{"compound": "monoclinic calcium rhodium carbide (Ca3RhC4)", "space_group": "C2/m, monoclinic", "method": "DFT (r2SCAN)", "spin polarization of the current (negative for minority spin) [%]": 0.00, "ωp,min over all directions [eV]": 2.13, "intraband plasma frequency maximised over crystal directions [eV]": 2.68, "resistivity scaling figure of merit ρ0 × λ [10⁻¹⁶ Ω m²]": 37.0, "ρ0λ along the optimal transport axis [10⁻¹⁶ Ω m²]": 32.0, "highest ρλ among the transport axes [10⁻¹⁶ Ω m²]": 52.6}
{"compound": "trigonal rhenium nitride (Re2N)", "space_group": "P-31m, trigonal", "method": "DFT (r2SCAN)", "spin polarization of the current (negative for minority spin) [%]": 0.00, "ωp,min over all directions [eV]": 4.99, "intraband plasma frequency maximised over crystal directions [eV]": 5.36, "resistivity scaling figure of merit ρ0 × λ [10⁻¹⁶ Ω m²]": 9.8, "ρ0λ along the optimal transport axis [10⁻¹⁶ Ω m²]": 8.9, "highest ρλ among the transport axes [10⁻¹⁶ Ω m²]": 10.2}
{"compound": "trigonal potassium barium bismuth oxide (K2BaBi3O9)", "space_group": "P-3m1, trigonal", "method": "DFT (r2SCAN)", "spin polarization of the current (negative for minority spin) [%]": 0.00, "ωp,min over all directions [eV]": 3.02, "intraband plasma frequency maximised over crystal directions [eV]": 3.52, "resistivity scaling figure of merit ρ0 × λ [10⁻¹⁶ Ω m²]": 49.3, "ρ0λ along the optimal transport axis [10⁻¹⁶ Ω m²]": 45.2, "highest ρλ among the transport axes [10⁻¹⁶ Ω m²]": 60.3}
{"compound": "orthorhombic Th5Ge4Te", "space_group": "Immm, orthorhombic", "method": "r2SCAN+rVV10", "spin polarization of the current (negative for minority spin) [%]": 0.00, "r.m.s. velocity on the Fermi surface [10⁵ m/s]": 5.17, "ωp,min over all directions [eV]": 2.35, "resistivity scaling figure of merit ρ0 × λ [10⁻¹⁶ Ω m²]": 26.6, "ρ0λ along the optimal transport axis [10⁻¹⁶ Ω m²]": 19.7, "highest ρλ among the transport axes [10⁻¹⁶ Ω m²]": 44.1}
{"compound": "cubic Sc-Hf-Rh compound ScHfRh2", "space_group": "Fm-3m, cubic", "method": "DFT (r2SCAN)", "spin polarization of the current (negative for minority spin) [%]": 0.00, "ωp,min over all directions [eV]": 5.86, "intraband plasma frequency maximised over crystal directions [eV]": 5.86, "resistivity scaling figure of merit ρ0 × λ [10⁻¹⁶ Ω m²]": 8.3, "ρ0λ along the optimal transport axis [10⁻¹⁶ Ω m²]": 8.3, "highest ρλ among the transport axes [10⁻¹⁶ Ω m²]": 8.3}
{"compound": "hexagonal hafnium gallium nitride (Hf2GaN)", "space_group": "P6_3/mmc, hexagonal", "method": "DFT (r2SCAN)", "spin polarization of the current (negative for minority spin) [%]": 0.00, "ωp,min over all directions [eV]": 3.77, "intraband plasma frequency maximised over crystal directions [eV]": 4.65, "resistivity scaling figure of merit ρ0 × λ [10⁻¹⁶ Ω m²]": 16.4, "ρ0λ along the optimal transport axis [10⁻¹⁶ Ω m²]": 15.3, "highest ρλ among the transport axes [10⁻¹⁶ Ω m²]": 19.1}
{"compound": "cubic scandium aluminum nitride (Sc3AlN)", "space_group": "Pm-3m, cubic", "method": "DFT (r2SCAN)", "spin polarization of the current (negative for minority spin) [%]": 0.00, "ωp,min over all directions [eV]": 3.09, "intraband plasma frequency maximised over crystal directions [eV]": 3.09, "resistivity scaling figure of merit ρ0 × λ [10⁻¹⁶ Ω m²]": 18.9, "ρ0λ along the optimal transport axis [10⁻¹⁶ Ω m²]": 18.9, "highest ρλ among the transport axes [10⁻¹⁶ Ω m²]": 18.9}
{"compound": "monoclinic Nb-Pd-Pt compound Nb2Pd8Pt", "space_group": "C2/m, monoclinic", "method": "DFT (r2SCAN)", "spin polarization of the current (negative for minority spin) [%]": 0.00, "ωp,min over all directions [eV]": 2.41, "intraband plasma frequency maximised over crystal directions [eV]": 2.84, "resistivity scaling figure of merit ρ0 × λ [10⁻¹⁶ Ω m²]": 19.4, "ρ0λ along the optimal transport axis [10⁻¹⁶ Ω m²]": 17.9, "highest ρλ among the transport axes [10⁻¹⁶ Ω m²]": 21.5}
{"compound": "Sc2Ni2Sn", "space_group": "P4/mbm", "method": "DFT (PBEsol)", "spin polarization of the current (negative for minority spin) [%]": 0.00}
{"compound": "tetragonal La5AsS4", "space_group": "I4/mmm, tetragonal", "method": "DFT (r2SCAN)", "spin polarization of the current (negative for minority spin) [%]": 0.00, "ωp,min over all directions [eV]": 4.39, "intraband plasma frequency maximised over crystal directions [eV]": 4.74, "resistivity scaling figure of merit ρ0 × λ [10⁻¹⁶ Ω m²]": 16.5, "ρ0λ along the optimal transport axis [10⁻¹⁶ Ω m²]": 15.1, "highest ρλ among the transport axes [10⁻¹⁶ Ω m²]": 20.2}
{"compound": "α-pentatantalum trisilicide", "space_group": "I4/mcm, tetragonal", "method": "DFT (r2SCAN)", "spin polarization of the current (negative for minority spin) [%]": 0.00, "ωp,min over all directions [eV]": 2.33, "intraband plasma frequency maximised over crystal directions [eV]": 2.81, "resistivity scaling figure of merit ρ0 × λ [10⁻¹⁶ Ω m²]": 26.7, "ρ0λ along the optimal transport axis [10⁻¹⁶ Ω m²]": 24.1, "highest ρλ among the transport axes [10⁻¹⁶ Ω m²]": 28.2}
{"compound": "tetragonal hafnium nickel phosphide (Hf4NiP)", "space_group": "I422, tetragonal", "method": "DFT (r2SCAN)", "spin polarization of the current (negative for minority spin) [%]": 0.00, "ωp,min over all directions [eV]": 2.66, "intraband plasma frequency maximised over crystal directions [eV]": 3.12, "resistivity scaling figure of merit ρ0 × λ [10⁻¹⁶ Ω m²]": 16.1, "ρ0λ along the optimal transport axis [10⁻¹⁶ Ω m²]": 14.7, "highest ρλ among the transport axes [10⁻¹⁶ Ω m²]": 16.8}
{"compound": "cubic nickel zinc germanide (Ni2Zn3Ge)", "space_group": "Fd-3m, cubic", "method": "DFT (r2SCAN)", "spin polarization of the current (negative for minority spin) [%]": 0.00, "ωp,min over all directions [eV]": 4.77, "intraband plasma frequency maximised over crystal directions [eV]": 4.77, "resistivity scaling figure of merit ρ0 × λ [10⁻¹⁶ Ω m²]": 13.6, "ρ0λ along the optimal transport axis [10⁻¹⁶ Ω m²]": 13.6, "highest ρλ among the transport axes [10⁻¹⁶ Ω m²]": 13.6}
{"compound": "Pb4As3", "space_group": "R-3m", "method": "DFT (r2SCAN)", "spin polarization of the current (negative for minority spin) [%]": 0.00, "ωp,min over all directions [eV]": 3.41, "intraband plasma frequency maximised over crystal directions [eV]": 4.59, "resistivity scaling figure of merit ρ0 × λ [10⁻¹⁶ Ω m²]": 22.0, "ρ0λ along the optimal transport axis [10⁻¹⁶ Ω m²]": 19.5, "highest ρλ among the transport axes [10⁻¹⁶ Ω m²]": 29.6}
{"compound": "tetragonal nickel palladium telluride (NiPdTe)", "space_group": "P4/nmm, tetragonal", "method": "r2SCAN+rVV10", "spin polarization of the current (negative for minority spin) [%]": 0.00, "r.m.s. velocity on the Fermi surface [10⁵ m/s]": 4.92, "ωp,min over all directions [eV]": 4.19, "resistivity scaling figure of merit ρ0 × λ [10⁻¹⁶ Ω m²]": 9.6, "ρ0λ along the optimal transport axis [10⁻¹⁶ Ω m²]": 8.5, "highest ρλ among the transport axes [10⁻¹⁶ Ω m²]": 13.4}
{"compound": "rhombohedral Ni3Se2", "space_group": "R32", "method": "DFT (r2SCAN)", "spin polarization of the current (negative for minority spin) [%]": 0.00, "ωp,min over all directions [eV]": 3.27, "intraband plasma frequency maximised over crystal directions [eV]": 3.28, "resistivity scaling figure of merit ρ0 × λ [10⁻¹⁶ Ω m²]": 18.3, "ρ0λ along the optimal transport axis [10⁻¹⁶ Ω m²]": 18.2, "highest ρλ among the transport axes [10⁻¹⁶ Ω m²]": 18.4}
{"compound": "Nb3B2", "space_group": "P4/mbm", "method": "r2SCAN+rVV10", "spin polarization of the current (negative for minority spin) [%]": 0.00, "r.m.s. velocity on the Fermi surface [10⁵ m/s]": 6.21, "ωp,min over all directions [eV]": 4.24, "resistivity scaling figure of merit ρ0 × λ [10⁻¹⁶ Ω m²]": 14.7, "ρ0λ along the optimal transport axis [10⁻¹⁶ Ω m²]": 11.2, "highest ρλ among the transport axes [10⁻¹⁶ Ω m²]": 17.4}
{"compound": "cubic zirconium indium nitride (Zr3InN)", "space_group": "Pm-3m, cubic", "method": "DFT (r2SCAN)", "spin polarization of the current (negative for minority spin) [%]": 0.00, "ωp,min over all directions [eV]": 2.24, "intraband plasma frequency maximised over crystal directions [eV]": 2.24, "resistivity scaling figure of merit ρ0 × λ [10⁻¹⁶ Ω m²]": 22.7, "ρ0λ along the optimal transport axis [10⁻¹⁶ Ω m²]": 22.7, "highest ρλ among the transport axes [10⁻¹⁶ Ω m²]": 22.7}
{"compound": "Sc5SbSe4", "space_group": "Immm", "method": "DFT (r2SCAN)", "spin polarization of the current (negative for minority spin) [%]": 0.00, "ωp,min over all directions [eV]": 3.96, "intraband plasma frequency maximised over crystal directions [eV]": 5.16, "resistivity scaling figure of merit ρ0 × λ [10⁻¹⁶ Ω m²]": 13.6, "ρ0λ along the optimal transport axis [10⁻¹⁶ Ω m²]": 11.2, "highest ρλ among the transport axes [10⁻¹⁶ Ω m²]": 17.4}
{"compound": "orthorhombic thallium lead selenide (TlPb3Se4)", "space_group": "Cmmm, orthorhombic", "method": "r2SCAN+rVV10", "spin polarization of the current (negative for minority spin) [%]": 0.00, "r.m.s. velocity on the Fermi surface [10⁵ m/s]": 5.00, "ωp,min over all directions [eV]": 2.46, "resistivity scaling figure of merit ρ0 × λ [10⁻¹⁶ Ω m²]": 29.3, "ρ0λ along the optimal transport axis [10⁻¹⁶ Ω m²]": 25.1, "highest ρλ among the transport axes [10⁻¹⁶ Ω m²]": 43.3}
{"compound": "orthorhombic barium lanthanum niobium oxide (BaLaNb2O6)", "space_group": "Cmmm, orthorhombic", "method": "DFT (r2SCAN)", "spin polarization of the current (negative for minority spin) [%]": 0.00, "ωp,min over all directions [eV]": 1.26, "intraband plasma frequency maximised over crystal directions [eV]": 4.95, "resistivity scaling figure of merit ρ0 × λ [10⁻¹⁶ Ω m²]": 19.1, "ρ0λ along the optimal transport axis [10⁻¹⁶ Ω m²]": 11.3, "highest ρλ among the transport axes [10⁻¹⁶ Ω m²]": 111.7}
{"compound": "β-cobalt aluminide", "method": "DFT (r2SCAN)", "spin polarization of the current (negative for minority spin) [%]": 0.00, "ωp,min over all directions [eV]": 4.28, "intraband plasma frequency maximised over crystal directions [eV]": 4.28, "resistivity scaling figure of merit ρ0 × λ [10⁻¹⁶ Ω m²]": 19.5, "ρ0λ along the optimal transport axis [10⁻¹⁶ Ω m²]": 19.5, "highest ρλ among the transport axes [10⁻¹⁶ Ω m²]": 19.5}
{"compound": "tetragonal Hf-Pd-Cu compound HfPdCu", "space_group": "I4mm, tetragonal", "method": "DFT (r2SCAN)", "spin polarization of the current (negative for minority spin) [%]": 0.00, "ωp,min over all directions [eV]": 3.94, "intraband plasma frequency maximised over crystal directions [eV]": 4.70, "resistivity scaling figure of merit ρ0 × λ [10⁻¹⁶ Ω m²]": 15.1, "ρ0λ along the optimal transport axis [10⁻¹⁶ Ω m²]": 13.8, "highest ρλ among the transport axes [10⁻¹⁶ Ω m²]": 18.7}
{"compound": "cubic Laves phase NaPt2", "method": "DFT (r2SCAN)", "spin polarization of the current (negative for minority spin) [%]": 0.00, "ωp,min over all directions [eV]": 5.59, "intraband plasma frequency maximised over crystal directions [eV]": 5.59, "resistivity scaling figure of merit ρ0 × λ [10⁻¹⁶ Ω m²]": 13.0, "ρ0λ along the optimal transport axis [10⁻¹⁶ Ω m²]": 13.0, "highest ρλ among the transport axes [10⁻¹⁶ Ω m²]": 13.0}